Compound & Symmetry & Method & Plasma energy ħω_p [eV] & √⟨v_F²⟩ [×10⁵ m/s] & Product of resistivity and mean free path [×10⁻¹⁶ Ω m²] & Minimum plasma frequency [eV] & Plasma frequency along the direction where it is highest [eV] & Resistivity × MFP along the best axis [×10⁻¹⁶ Ω m²] \\
\hline
LaPt6Ga4 & P-6m2 & r2SCAN & 3.85 & 4.54 & 16.5 & 3.74 & 4.05 & 14.0 \\
Sc4NiAu2Zn intermetallic & R-3m, no. 166 & r2SCAN & 4.50 & 4.82 & 12.1 & 4.13 & 4.67 & 11.3 \\
barium nickel silicide BaNi5Si3 & Cmcm, no. 63 & r2SCAN & 2.81 & 3.05 & 20.4 & 2.47 & 3.33 & 14.8 \\
yttrium rhodium antimonide Y2Rh12Sb7 & P-3, no. 147 & r2SCAN & 2.14 & 2.08 & 25.8 & 1.87 & 2.59 & 18.8 \\